DFT results

According to r²SCAN+rVV10, one Zn atom on free-standing monolayer h-BN with a four-atom hole (one B and its three neighbours) (where it lands) has a Bader partial charge of zinc of 0.03 e, a Hirshfeld spin moment of Zn of 0.00 μB, a total spin magnetic moment of 0 μB and a shortest zinc–boron distance of 3.38 angstrom.
At the r2SCAN meta-GGA level, N on O's site in wurtzite ZnO in P63mc (charge -1, atom: Zn with 1 N at 1.91 Å and 3 O at 2.01 to 2.02 Å, 1.9 Å from the defect) shows a net Bader charge on Zn in the ground state of 1.20 e and a Δq<sub>Bader</sub>(Zn) relative to the pristine bulk of -0.07 e.
At the r²SCAN on r²SCAN+rVV10 geometries level, a surface Zn atom (bonded to 3 O, and to Cl of the adsorbate; 2.7 Å below the adsorbate-free surface's top heavy atom) beside intact adsorbed BCl3 on bare amorphous InGaZnO4 (coverage 0.86 per nm²) (remark: one small patch, and a learned potential made the glass; partly dissociated, with a bond stretched by over 18%; at best metastable, as a reacted form is lower) shows a net Bader charge of the zinc atom in the ground state of 1.30 e and a final-state partial charge on Zn from Bader analysis, including the charge of the core hole of 1.87 e.
At the r2SCAN meta-GGA level, Zn on Cu's site at the top of the slip by 1/6[11-2] on (111) in Cu in Fm-3m shows a Bader charge of Zn at the site nearest the fault plane of 0.24 e, a shortest interatomic distance from Zn at the site adjacent to the fault plane (closest site) of 2.486 angstrom, a Bader charge of Zn far from the fault of 0.24 e, a nearest-neighbor distance of Zn far from the fault of 2.544 angstrom and a relaxation volume at a bulk-like site far from the fault plane of 1.8 Å³.